{"compound": "Ag3NbSe3Te", "space_group": "#160", "method": "r2SCAN", "hole eff. mass (directional harmonic avg.) [mₑ]": 0.596}
{"compound": "Pb4GeS3Se2", "space_group": "#107", "method": "r2SCAN", "hole eff. mass (directional harmonic avg.) [mₑ]": 0.314}